{"formula": "(101) surface of α-cristobalite SiO₂ with 4.9 Q³ silanols/nm²", "case": "band of the antisymmetric C-H stretch of CH3 bonded to Si (6 modes per cell) at the reacting site before the step O-SiMe3* + Al2Me6 → O-Al2Me5* + SiMe4 (earlier: SiMe3(NMe2) binds at O-H and loses NMe2 as HNMe2), 1.6 nm² surface cell", "xc": "GGA-PBEsol", "remark": "such values missed their lab check in r2SCAN+rVV10", "harmonic vibrational frequency (intensity-weighted average) [cm⁻¹]": 3036}